Simulation summary

Ba2ZrTiO6 in Fm-3m was studied in MACE-MPA-0 (machine-learned potential), where its relative energy vs. the P4mm polymorph equals 2.60 meV/atom.
Within PBE+D4, 2H-copper indium oxide in P63/mmc, hexagonal (remark: doubtful: it includes the strain energy of another functional's geometry) is found to have a relative energy vs. the P4mm polymorph of -399.5 meV/atom.
tetragonal Na2TaNbO6 in P4/mmm, tetragonal was studied in DFT-r2SCAN (remark: doubtful: it includes the strain energy of another functional's geometry), where its relative energy vs. the P4mm polymorph equals 3.14 meV/atom.
CuPt-ordered InAs0.5Sb0.5 was studied in DFT-PBE, where its relative energy vs. the P4mm polymorph equals -160.2 meV/atom.
Within DFT-PBEsol, tetragonal Pb2SnTiO6 in P4mm, tetragonal (started as Cm) is found to have a relative energy vs. the P4mm polymorph of 0.00 meV/atom.
rhombohedral AgBiO2 in R-3m, rhombohedral was studied in DFT (LDA), where its relative energy vs. the P4mm polymorph equals -117.5 meV/atom.
CaTiO3 in R3m was studied in rigid-ion Morse (force field), where its relative energy vs. the P4mm polymorph equals 0.00 meV/atom.
cubic perovskite PTO (started as Pm-3m) was studied in DFT-PBE, where its relative energy vs. the P4mm polymorph equals 38.23 meV/atom.
rhombohedral ordered Mg0.5Zn0.5O in R-3m, rhombohedral was studied in TPSS (remark: doubtful: it includes the strain energy of another functional's geometry), where its relative energy vs. the P4mm polymorph equals 0.48 meV/atom.
Within DFT-PBE, cubic SrHfO3 in Pm-3m (remark: doubtful: it includes the strain energy of another functional's geometry) is found to have a relative energy vs. the P4mm polymorph of 0.37 meV/atom.
Within MACE-MPA-0 (machine-learned potential), rhombohedral perovskite potassium niobium oxide is found to have a relative energy vs. the P4mm polymorph of -1.62 meV/atom.
Within DFT-PBEsol, tetragonal K2TaNbO6 in P4/mmm, tetragonal is found to have a relative energy vs. the P4mm polymorph of 1.28 meV/atom.
tausonite (STO) (started as Pm-3m) was studied in PBE+U (remark: doubtful: it includes the strain energy of another functional's geometry), where its relative energy vs. the P4mm polymorph equals 0.08 meV/atom.
Within EAM (force field), L10 NiFe in P4/mmm (started as Cmmm) is found to have a relative energy vs. the P4mm polymorph of 0.25 meV/atom.
Within DFT-PBE, Pb2HfTiO6 in R3m is found to have a relative energy vs. the P4mm polymorph of 11.99 meV/atom and a direction-averaged hole mass mh (harmonic mean) of 0.668 m_e.
Within DFT (LDA), cubic BaTiO3 in Pm-3m (remark: doubtful: it includes the strain energy of another functional's geometry) is found to have a relative energy vs. the P4mm polymorph of -0.09 meV/atom.
Within SCAN, rhombohedral bismuth scandate (BiScO3) in R3m, rhombohedral (remark: doubtful: it includes the strain energy of another functional's geometry) is found to have a relative energy vs. the P4mm polymorph of -72.15 meV/atom.
Within PET-OMAD-S (machine-learned potential), monoclinic WTeO6 in P21/c, monoclinic is found to have a relative energy vs. the P4mm polymorph of -72.44 meV/atom.
PdPtGe2 in Pmc21 was studied in DFT-r2SCAN (remark: doubtful: it includes the strain energy of another functional's geometry), where its relative energy vs. the P4mm polymorph equals -87.61 meV/atom.
cubic perovskite PZO (started as Pmmm) was studied in MACE-MPA-0 (machine-learned potential), where its relative energy vs. the P4mm polymorph equals 43.80 meV/atom.
NaBiO2 in P63/mmc was studied in DFT-PBEsol (remark: doubtful: it includes the strain energy of another functional's geometry), where its relative energy vs. the P4mm polymorph equals 103.8 meV/atom.